Computed values

* tetragonal CaIn6Pd in P4/mmm: r2SCAN meta-GGA energy of formation -0.37 eV per atom
* hexagonal Hg3S2Se in P6_3mc: DFT-LDA (remark: doubtful: it includes the strain energy of another functional's geometry) energy of formation -0.20 eV per atom
* rhombohedral Lu3N2Y3Zn2 in R-3m: HSE06 hybrid DFT energy of formation -0.89 eV per atom
* TbPtC2 in Amm2: MS-B86bl (remark: doubtful: it includes the strain energy of another functional's geometry) energy of formation -0.28 eV per atom